Calculated properties

r2SCAN gives K2Na3B3 (P-3m1) a density of 1.05 g/cm³, an energy above competing phases of 297 meV/atom, a cohesive energy of 2.70 eV/atom and a states at Fermi level of 0.36 per eV per atom.
HSE06+D3 predicts that MoSbO₅ (P1̄) has a volume of 12.4 Å³ per atom.
r2SCAN predicts that YZrNi₂Si₂ (P2₁/m) has a density of 6.07 g/cm³, an energy above competing phases of 27 meV/atom, a cohesive energy of 5.60 eV/atom and a states at Fermi level of 0.44 per eV per atom.
r2SCAN predicts that Ca₃LaAlAs₄ (P4̄3n) has a formation energy of -1.35 eV per atom.
PBEsol+DMFT at 600 K with a fixed double counting gives Ti₂MoFe₆ (R3̄m) (double counting: fixed, bands: pbesol, kelvin: 600) a magnetic ions' share of the states at the poorer edge of the gap by DMFT, taken as 0 if there is no gap or a wide band sets it of 0.00 %.
r2SCAN predicts that Fe5CoP3 (Amm2) has a self-consistent anisotropy field in r2SCAN of 1.8 T, a self-consistent magnetic hardness κ in r2SCAN of 0.96, a self-consistent bound on the energy product in r2SCAN of 202 kJ/m³ and a magnetisation μ0M in r2SCAN of 1.01 T.
the RPA on formation and cohesion (on r2SCAN's orbitals) gives BaMg2Sb2 (P-3m1) a formation energy by the RPA of -0.97 eV per atom and a cohesive energy by the RPA of 2.97 eV per atom.
r2SCAN+U gives Fe₁₁Ti₄O₂₄ (Cc) a largest atomic moment of 3.93 μB, a magnetisation of 0.93 T and a lead of parallel spins over the best other order of -84 meV per magnetic atom.
r2SCAN predicts that TiGe₂N₄ (Pnma) has a calculated band gap of 1.99 eV.
r2SCAN predicts that the (202̄5) LiGe surface (R3̄m) has a surface energy of 0.42 J/m².
r2SCAN+rVV10 predicts that KCuTe (P63/mmc) (temperature: 300) has a lattice thermal conductivity in its best direction at 300 K by the Boltzmann equation in r2SCAN of 3.97 W/(m K), a mean lattice thermal conductivity with one isotope of each element at 300 K by the Boltzmann equation in r2SCAN of 3.11 W/(m K), a share of the heat-carrying phonons' scattering that is by four-phonon collisions at 300 K by the Boltzmann equation in r2SCAN of 13.0 %, a free path beyond which half of the heat is carried at 300 K by the Boltzmann equation in r2SCAN of 23.8 nm, a lattice thermal conductivity along a at 300 K by the Boltzmann equation in r2SCAN of 3.97 W/(m K) and a lattice thermal conductivity along b at 300 K by the Boltzmann equation in r2SCAN of 3.97 W/(m K).
r2SCAN predicts that ScNiPt (Pnma) has a volume of 16.1 Å³ per atom.